compound  system  functional  remark  standard redox potential (vs. SHE) [V]
the aqueous half-reaction [Ce(H2PO4)(H2O)8]³⁺ + e⁻ ⇌ [Ce(H2PO4)(H2O)7]²⁺ + H2O  ligand, in any protonation state: phosphate  r2SCAN-D4/SMD//B3LYP-D4 with 12 explicit outer waters  the method's mean absolute error on like measurements is 0.30 V; Ce's f orbital was held fixed, which can move it by several kJ/mol  1.14
the aqueous half-reaction [RuOF4(OH)]⁻ + 2 H⁺ + 2 e⁻ ⇌ [RuF4(OH)(H2O)]⁻  -  ωB97M-V/SMD//B3LYP-D4 with no outer waters  this method missed its lab check; the method's mean absolute error on like measurements is 0.49 V  1.77
aqueous half-reaction [Co(C2H8N2)(H2O)4]³⁺ + e⁻ ⇌ [Co(C2H8N2)(H2O)4]²⁺  ligand, in any protonation state: ethylenediamine  PBE0-D3(BJ)/SMD//B3LYP-D4 with 12 explicit outer waters  the method's mean absolute error on like measurements is 0.19 V  1.38
aqueous half-reaction [SnCl4(H2O)2] + 2 e⁻ ⇌ [SnCl4]²⁻ + 2 H2O  -  DLPNO-CCSD(T)/CBS//B3LYP-D4 plus ωB97M-V/SMD solvation with no outer waters and a literature proton hydration energy  the same calculation in ωB97M-V/SMD missed its lab check; the method's mean absolute error on like measurements is 0.29 V  0.11
aqueous half-reaction [RuF3(OH)(H2O)2] + H⁺ + e⁻ ⇌ [RuF3(H2O)3]  -  LC-ωPBE-D3(BJ)/SMD//B3LYP-D4 with no outer waters  the same calculation in ωB97M-V/SMD missed its lab check; the method's mean absolute error on like measurements is 0.44 V  0.83
aqueous half-reaction [Sn(C6H4O2)(OH)2(H2O)2] + 2 H⁺ + 2 e⁻ ⇌ [Sn(C6H4O2)(H2O)2] + 2 H2O  ligand, in any protonation state: catecholate  PBE0-D3(BJ)/SMD//B3LYP-D4 with no outer waters  the same calculation in ωB97M-V/SMD missed its lab check; the method's mean absolute error on like measurements is 0.38 V  0.39
aqueous half-reaction [RuOF5]⁻ + 2 H⁺ + 2 e⁻ ⇌ [RuF5(H2O)]⁻  -  PBE0-D3(BJ)/SMD//B3LYP-D4 with no outer waters  the same calculation in ωB97M-V/SMD missed its lab check; the method's mean absolute error on like measurements is 0.38 V; a closed shell was kept, though an open one is lower  1.72
aqueous half-reaction [Cu(C2H3O2)2(H2O)3] + e⁻ ⇌ [Cu(C2H3O2)2]⁻ + 3 H2O  ligand, in any protonation state: acetate  LC-ωPBE-D3(BJ)/SMD//B3LYP-D4 with no outer waters and a literature proton hydration energy  the same calculation in ωB97M-V/SMD missed its lab check; the method's mean absolute error on like measurements is 0.44 V  0.51
aqueous half-reaction [SnF4(H2O)2] + 2 e⁻ ⇌ [SnF4]²⁻ + 2 H2O  -  ωB97M-V/SMD//B3LYP-D4 with 12 explicit outer waters plus a DLPNO-CCSD(T) correction found without them  the method's mean absolute error on like measurements is 0.09 V  -0.27
the aqueous half-reaction [MoO2(OH)2(H2O)] + H⁺ + e⁻ ⇌ [MoO(OH)3(H2O)]  -  ωB97M-V/C-PCM//B3LYP-D4 with no outer waters  the same calculation in ωB97M-V/SMD missed its lab check  0.17
aqueous half-reaction [Sn(OH)2(H2O)4]²⁺ + 2 H⁺ + 2 e⁻ ⇌ [Sn(H2O)5]²⁺ + H2O  -  ωB97M-V/C-PCM//B3LYP-D4 with no outer waters  the same calculation in ωB97M-V/SMD missed its lab check  0.58